DFT results

DFT-r2SCAN run on Y3CoSi3I (R3m) finished: average volume per atom = 22.0 Å³/atom
r2SCAN+rVV10 run on RbY5Te14 (P21/m) finished: average volume per atom = 32.5 Å³/atom
DFT-r2SCAN run on monoclinic CaPbSiO5 (C2/c, No. 15) finished: average volume per atom = 13.0 Å³/atom
DFT-r2SCAN run on triclinic Hf7IO16 (P1, No. 1), spin polarization neglected finished: average volume per atom = 11.5 Å³/atom
DFT-r2SCAN run on Ti2PdSn (I4/mmm) finished: average volume per atom = 17.2 Å³/atom
DFT-r2SCAN run on Hf5Be2C4 (P63/mmc) finished: average volume per atom = 12.6 Å³/atom
DFT-PBEsol run on monoclinic MnAuO2 (C2/m, No. 12) finished: average volume per atom = 12.1 Å³/atom
optB86b-vdW run on AsTe2 (P-3m1) finished: average volume per atom = 27.9 Å³/atom